When orthorhombic Al2CoZr (space group Cmcm) is calculated with r2SCAN meta-GGA, the E_form is -0.54 eV per atom.
We ran DD-r2SCANH with spin-orbit coupling on cubic potassium molybdate (K2MoO4) (space group Fd-3m) and found that its DD-r²SCANH Eg(min. direct) − Eg(fundamental) is 0.04 eV.
We ran DD-r2SCANH with spin-orbit coupling on Rb2TiO3 (space group Cmce) and found that its computed band-gap energy is 7.51 eV.
When cubic C3Ni12Zn4 (space group Im-3m) is calculated with r2SCAN meta-GGA, the density is 8.35 g/cm3, the energy above the lowest-energy combination of other phases is 76 meV atom⁻¹, the atomization energy per atom is 4.54 eV per atom and the electronic density of states at the Fermi level N(EF) is 0.54 per eV per atom.
We ran HSE06+D3 on cubic cesium potassium antimonide (CsK2Sb) (space group F-43m) and found that its volume is 38.8 A^3/atom.
We ran r2SCAN meta-GGA on hexagonal ReW3Zr2 (space group P63/mmc) and found that its computed band-gap energy is 0.00 eV.
When Sb2SeS2 (space group Pnma) is calculated with r2SCAN+rVV10, the E_form is -0.31 eV per atom.
We ran r2SCAN+rVV10 on tetragonal Cd14SnTe16 (space group I-42m) and found that its density is 5.75 g/cm3, its energy above the lowest-energy combination of other phases is 33 meV atom⁻¹ and its atomization energy per atom is 2.46 eV per atom.